[AM05] SnGe5Se2Te4 in Cm: harmonic mean of the directional hole effective masses = 0.223 m₀
[DFT (r2SCAN)] tetragonal Sr2HfTiO6 in P4/mmm (remark: doubtful): harmonic mean of the directional hole effective masses = 1.244 m₀
[PW91] Zr3Cl4F2, 2D slab, -1.5% uniaxial strain in its plane, at right angles to a shortest lattice vector: harmonic mean of the directional hole effective masses = 0.501 m₀
[DFT (PBEsol)] orthorhombic MgCdHf2O6 in Pmn21 (remark: doubtful): harmonic mean of the directional hole effective masses = 1.311 m₀
[DFT (r2SCAN)] orthorhombic GaScAl2O6 in Pmma, Pmma order with 67% unlike pairs (remark: doubtful): harmonic mean of the directional hole effective masses = 1.477 m₀
[DFT (PBEsol)] monoclinic LaScTa2O8 in Cm: harmonic mean of the directional hole effective masses = 4.164 m₀
[DFT (LDA)] Cd3ZnSe2Te2 in Cm: harmonic mean of the directional hole effective masses = 0.116 m₀
[SCAN] CaB2PtO6 in R-3 (remark: doubtful): harmonic mean of the directional hole effective masses = 2.156 m₀
[PBEsol+D3(BJ)] cubic K4SnS4 in P-43m, +0.75% biaxial strain in the (001) plane (remark: doubtful): harmonic mean of the directional hole effective masses = 5.663 m₀
[DFT (r2SCAN)] monoclinic Y2Al3BN6 in Cm, on the lattice of In2Al3BN6 (remark: doubtful): harmonic mean of the directional hole effective masses = 1.480 m₀
[DFT (LDA)] trigonal B3PSb2 in P3m1, +2% biaxial strain in the (0001) plane: harmonic mean of the directional hole effective masses = 0.232 m₀
[DFT (PBEsol)] orthorhombic ordered CdS0.8Se0.2 in Imm2, +1.2% uniaxial strain along [001]: harmonic mean of the directional hole effective masses = 0.261 m₀, strain energy = 0.270 meV atom⁻¹, uniaxial stress (tension positive) = 0.334 GPa
[revPBE] SnPbSSe, 2D slab, -0.75% biaxial strain in its plane: harmonic mean of the directional hole effective masses = 0.182 m₀
[PW91] rhombohedral potassium arsenite in R-3m: harmonic mean of the directional hole effective masses = 1.984 m₀
[DFT (r2SCAN)] rhombohedral Sc2CaHfO6 in R-3, at 3 GPa: harmonic mean of the directional hole effective masses = 3.255 m₀
[DFT (PBEsol)] monoclinic Mg3CdZn2O6 in Cm, +1.5% uniaxial strain along [010] (remark: doubtful: the differences between the cells may be largely numerical noise or rounding): harmonic mean of the directional hole effective masses = 0.942 m₀